compound & symmetry & case & theory & formation energy [eV per atom] \\
\hline
Sc1 Si1 Sr1 & P4/nmm & - & PBEsol & -0.51 \\
CsCuZnTe2 & I-4m2 & - & HSE06 & -0.72 \\
Ag2 As3 Bi1 Ni2 O12 & I4$_{1}$/acd & - & r2SCAN+U & -1.26 \\
Al1 B6 Mg3 O1 & R3m & - & r2SCAN & -0.66 \\
Au3 Hf1 Sc2 & P2$_{1}$/m & no spin & r2SCAN & -0.76 \\
Ge2 In1 Sb1 Te6 & R3 & - & r2SCAN+rVV10 & -0.19 \\
Ag4 Ni2 O7 Te1 & C2 & - & r2SCAN+U & -0.76 \\
LaAgTi2O6 & R32 & - & r2SCAN & -3.00 \\